DFT results

Formula & Case & Method & Remark & Result \\
\hline
initially bare rutile GeO2(110), after replacing 3.7 O per nm² by S & reaction O(surface) + 1/2 S2(g) → S(surface) + 1/2 O2(g), in-plane supercell area: 1.07 nm2 & r2SCAN+rVV10 & not checked against measurements; a rebuilt layer, which a real surface needn't reach; sensitive to the slab's thickness & cumulative average reaction energy up to this coverage, starting from zero 1.87 eV \\
bond-breaking step CH3CH2I* → C2H5* + I* on bromine-precovered molybdenum (110), 5.3 Br nm⁻² & periodic surface cell of 1.12 square nanometres & harmonic transition-state theory on RPBE//rev-vdW-DF2 & the layer rearranges into a higher form than its reference, and a lower one may exist; any barrier to entering the layer is left out & log10 of the reactive sticking probability at 300 °C, assuming no blocking by the layer -10.5 \\